First-principles data

- TlInSb4 (P6/mmm): MS2 (remark: doubtful) DOS near EF (about ±0.4 eV) 0.459 states/eV per atom
- MgPd4In3 (I4/mmm), substitutional Al on the Mg site, substituted fraction x = 1/4: PBEsol DOS near EF (about ±0.4 eV) 0.337 states/eV per atom